Calculated properties

HISS run on Ca3RhZn3 (P-1), neutral calcium vacancy (V_Ca) (7-fold site), 28-atom cell finished: density of electronic states g(E) within roughly 0.4 eV on either side of the Fermi level = 0.413 states/eV per atom
HSE06 run on Hf4Zr3CN6 (Cm), oxygen substituting for nitrogen (O_N) (site 6 of 6), 1 in 18 finished: density of electronic states g(E) within roughly 0.4 eV on either side of the Fermi level = 0.262 states/eV per atom
r²SCAN run on LaRu2Zn2C (P4/mmm), boron substituting for carbon (B_C), 1 in 4 finished: density of electronic states g(E) within roughly 0.4 eV on either side of the Fermi level = 0.470 states/eV per atom
r²SCAN run on MoMnGaC (P-3m1), cadmium substituting for gallium (Cd_Ga), 1 in 8 finished: density of electronic states g(E) within roughly 0.4 eV on either side of the Fermi level = 0.420 states/eV per atom, spin polarization around the Fermi energy = -20.92 %, total magnetic moment per cell = 19.69 Bohr magnetons, largest local magnetic moment (spin contribution) = 2.664 Bohr magnetons
HISS run on Hf2ZrTaS8 (P2/m), lanthanum substituting for hafnium (La_Hf) (site 1 of 2), 1 in 4 finished: density of electronic states g(E) within roughly 0.4 eV on either side of the Fermi level = 0.188 states/eV per atom
r2SCAN+SOC run on Rh2Ga5 (P-1), neutral rhodium on the gallium site (Rh_Ga) (12-fold site), 28-atom cell finished: density of electronic states g(E) within roughly 0.4 eV on either side of the Fermi level = 0.258 states/eV per atom
AM05 run on delta-Pd2Al3 (P-3m1) finished: density of electronic states g(E) within roughly 0.4 eV on either side of the Fermi level = 0.242 states/eV per atom
r²SCAN run on ordered PdSe1.25S0.75 (R3) finished: density of electronic states g(E) within roughly 0.4 eV on either side of the Fermi level = 0.571 states/eV per atom
r²SCAN run on Sc2Pd2Ge3 (Cmcm) finished: density of electronic states g(E) within roughly 0.4 eV on either side of the Fermi level = 0.432 states/eV per atom
r²SCAN run on Au4GeBi2 (P21/m) finished: density of electronic states g(E) within roughly 0.4 eV on either side of the Fermi level = 0.380 states/eV per atom
HSE06 run on Mg6RhAg2 (P-3m1), neutral Rh-on-Ag antisite, 36-atom cell finished: density of electronic states g(E) within roughly 0.4 eV on either side of the Fermi level = 0.317 states/eV per atom
MS1 run on Pd6BiO8 (Fm-3m) finished: density of electronic states g(E) within roughly 0.4 eV on either side of the Fermi level = 0.208 states/eV per atom
PBEsol run on Zr6FeBi2 (P31m), tin substituting for bismuth (Sn_Bi), 1 in 6 finished: density of electronic states g(E) within roughly 0.4 eV on either side of the Fermi level = 1.015 states/eV per atom
r²SCAN run on Ca4Pt3Ag (R-3m) finished: density of electronic states g(E) within roughly 0.4 eV on either side of the Fermi level = 0.303 states/eV per atom
HSE06 run on Ta7Mo (Pmmm), vanadium substituting for tantalum (site 4 of 5), 1 in 28 finished: density of electronic states g(E) within roughly 0.4 eV on either side of the Fermi level = 0.909 states/eV per atom
r²SCAN run on Hf2Se3 (R-3), neutral hafnium vacancy (V_Hf) (site 1 of 3), 30-atom cell finished: density of electronic states g(E) within roughly 0.4 eV on either side of the Fermi level = 0.368 states/eV per atom